We ran r2SCAN+rVV10 on the band of the O-H stretch of weakly hydrogen-bonded OH bonded to Si (the higher in wavenumber of 2 such; 2 modes per cell) at the reacting site before the step O-H* + InMe3 → O-InMe2* + CH4 on OH-terminated α-cristobalite SiO₂(101) with 4.9 single Si-OH groups per nm² (cell area 1.6 nm²) (remark: such values missed their lab check in r2SCAN+rVV10) and found that its intensity-weighted average harmonic wavenumber is 3773 cm-1 and its harmonic vibrational frequency upon H-to-D isotopic substitution is 2747 cm-1.